Computed values

When the Hf₂TcOs(210) surface (Fm3̄m) is calculated with r²SCAN, the E_vac − E_F is 3.87 eV. We ran HSE06 on Cd₃Te₂Se (Cc) and found that its theoretical lowest direct bandgap is 1.47 eV. We ran r²SCAN on Zr6Mn7 (C2/m) and found that its shear modulus G is 54 GPa and its Young's modulus (Y) is 133 GPa. When Ga₂GeTe (I4̄2d) is calculated with the study of doping limits (r2SCAN+rVV10, against HSE06's band edges), the n-type doping limit (E_CBM − E_F) is 0.402 eV and the VBM-referenced Fermi energy at the hole-doping limit is -0.17 eV. We ran r²SCAN on the LaCuSe₂(011) surface (P2₁/c) and found that its surface formation energy is 0.46 J/m^2. When the MgCu₂Ge₂(102) surface (I4/mmm) is calculated with r²SCAN, the E_vac − E_F is 4.32 eV. When FeB-type manganese monoboride (Pnma) is calculated with r²SCAN, the minimum plasma energy ħω_p over all directions is 2.70 eV, the largest principal value of the plasma frequency tensor is 2.73 eV, the intraband plasma frequency for a-axis polarisation is 2.72 eV, the b-axis plasma energy ħω_p is 2.73 eV, the c-axis plasma frequency is 2.70 eV and the Fermi velocity (RMS average) is 3.53 10⁵ m/s. When SrPd₂In (Pnma) is calculated with r2SCAN+rVV10, the total magnetic moment per atom is 0.00 μB/atom. When the Ti₄SiN₂(023) surface (Cmcm) is calculated with r²SCAN, the surface formation energy is 2.18 J/m^2. We ran r²SCAN on Ca₂₄Ru₅ReO₃₆ (P3̄) and found that its mean atomic volume is 12.7 Å³/atom. When La₂BiO₂ (I4/mmm) is calculated with r2SCAN+rVV10, the density is 7.39 g/cm³, the decomposition energy ΔE_d (compound minus competing phases) is -104 meV per atom, the atomization energy per atom is 6.30 eV per atom and the density of states at the Fermi energy is 0.15 per eV per atom. When the Mg₇HgCd₂₄Te₃₂(113) surface (Fmm2) is calculated with r²SCAN, the surface formation energy is 0.40 J/m^2. We ran r2SCAN+rVV10 on NaBiTe₂ (R3̄m) and found that its mean atomic volume is 32.3 Å³/atom. When MgNi₂Sb (P6₃/mmc) is calculated with r²SCAN, the bulk modulus is 111 GPa. We ran r2SCAN for the defects, against the other code's G0W0 band edges on pyrochlore cadmium pyrotantalate and found that its p-type pinning energy E_pin(p) − E_VBM(G₀W₀) is 1.96 eV and its n-type dopability limit E_C − E_F (E_C from one-shot GW) is -0.48 eV. We ran r2SCAN+rVV10 on zinc indium selenide (ZnIn₂Se₄) (I4̄) and found that its E_form is -0.73 eV per atom. We ran BEEF-vdW, on RPBE's structures on the (111) surface of HfZn3 (Pm-3m) (slab: large) and found that its H adsorption energy (BEEF-vdW) is -0.34 eV, its N adsorption energy (BEEF-vdW) is -1.48 eV and its BEEF-vdW adsorption energy difference (H minus N) is 1.14 eV. We ran r²SCAN on the Nb₃V₅(010) surface (Cmmm) and found that its surface formation energy is 2.33 J/m^2. We ran r²SCAN on the neutral oxygen vacancy (V_{O}) in Ca₂PtIrO₆ (C2/m) and found that its change in net magnetic moment per vacancy is 0.00 μ_B. When the delta′-dititanium nitride(100) surface is calculated with r²SCAN (remark: on (100), next to Ti), the ΔE‡_diss(NH₃*, r²SCAN) is 0.51 eV, the r²SCAN co-adsorption energy of adjacent NH₃ fragments is -2.69 eV and the energy of the NH₃ dissociation transition state with the r2SCAN functional is -0.435 eV. When lithium at an interstitial site (Liᵢ) in Zr₅NbC₅ (C2/m) is calculated with r²SCAN, the Li–host binding energy for a single guest atom is -3.29 eV, the insertion voltage for a single Li atom is -3.29 V, the ΔV on adding one Li atom is 7.7 Å3 and the net spin moment change of the simulation cell after inserting one lithium atom is 0.00 μ_B. When KAs₄O₆(N₃) (P6/mmm) is calculated with HSE06, the theoretical VBM–CBM gap is 4.24 eV. We ran HSE06 on Li₄GaF₇ (F4̄3m) and found that its theoretical lowest direct bandgap is 8.81 eV. When the KPt₅(101̄0) surface (P6/mmm) is calculated with r²SCAN, the E_vac − E_F is 3.24 eV.